DD-RSH-CAM gives Zn_{Si} in quartz (SiO2) in P3_221 a (1-/2-) CTL above the VBM of 5.53 eV and a (1-/2-) CTL below the CBM of 5.42 eV.

r2SCAN with HSE06 band edges gives Sb_{Sn} in Cu6Zn3Sn3Se4S8 in Cm (site 2a at 0.0 0 0.51) an emission bandwidth at 300 K for hole capture by a center of charge 0 of 0.19 eV.

r2SCAN with HSE06 band edges predicts that Al_{Sn} in Sn3GeO8 in Immm (site 4f at 0.25 0.5 0, in the growth that favours it most) has a formation energy E_f of the defect with charge +1 for a Fermi level at the top of the valence band of 1.36 eV, a formation energy E_f of the defect with charge 0 for a Fermi level at the top of the valence band of 1.73 eV and a formation energy E_f of the defect with charge -1 for a Fermi level at the top of the valence band of 2.74 eV.

HSE06 gives the BaAu2GeS4(011) surface in C222_1 (top layer AuS, then 3 S, from the bulk band edges) an electron affinity of 4.07 eV.

DD-RSH-CAM predicts that Zr on Dy's site in RbDyS2 in R-3m (remark: further charges may be stable; 4f levels left out) has a (1+/0) CTL above the VBM of 3.16 eV, a (1+/0) CTL below the CBM of 0.79 eV, a (0/1-) CTL above the VBM of 3.86 eV and a (0/1-) CTL below the CBM of 0.09 eV.

HSE06 predicts that the Cl_{Te}-Cl_{Te} associate in cubic CdTe has a binding energy Eb (Fermi energy at the valence band edge, isolated defects minus complex) of -0.20 eV and a binding energy Eb (Fermi energy at mid-gap, isolated defects minus complex) of -0.20 eV.

r2SCAN predicts that the MnCu3(101) surface in I4/mmm (top layer a half-occupied layer of Cu, then Cu and Mn) has a WF of 4.37 eV.

r2SCAN with HSE06 band edges gives N_{i} in SrMg2N2 in P-3m1 (in the growth that favours it most) a formation energy (EF = Eg/2) of 3.04 eV.